Computed values

a free-standing (001) film of 4 cation layers cut from tetragonal (P42/nmc) ZrO2, indexed on a 3.6 × 3.6 × 5.2 Å cell, with 2 H2O taken up on each face per 26 Å² cell
functional: r2SCAN on r2SCAN+rVV10 geometries
remark: not checked against measurements; it may have no barrier to the lower form; only metastable
energy above the monoclinic bulk (space group P21/c), with H₂O referenced to the free molecule at 0 K: 92.5 meV per cation

free-standing (112) slab of tetragonal (P42/nmc) HfO₂ with 8 cation layers, Miller indices referred to a 3.6 × 3.6 × 5.2 Å cell, 2 H₂O adsorbed per 36 Å² surface cell on each side
functional: PBEsol on r2SCAN+rVV10 geometries
remark: not checked against measurements; it may have no barrier to the lower form; only metastable
energy above the monoclinic bulk (space group P21/c), with H₂O referenced to the free molecule at 0 K: 160.1 meV per cation

vacuum-separated Hf₀.₅Zr₀.₅O₂ (011) slab containing 8 cation planes and constructed from the antipolar orthorhombic structure (space group Pbca), orientation given in the axes of a 10.0 × 5.2 × 5.1 Å cell, Hf planes alternating with Zr planes, 6 H₂O per surface, in-plane cell area 73 Å²
functional: LDA on r2SCAN+rVV10 geometries
remark: not checked against measurements
energy above the monoclinic bulk (space group P21/c), with H₂O referenced to the free molecule at 0 K: -112.3 meV per cation
energy of the parent bulk crystal relative to the bulk monoclinic (P21/c) phase: 26.8 meV per cation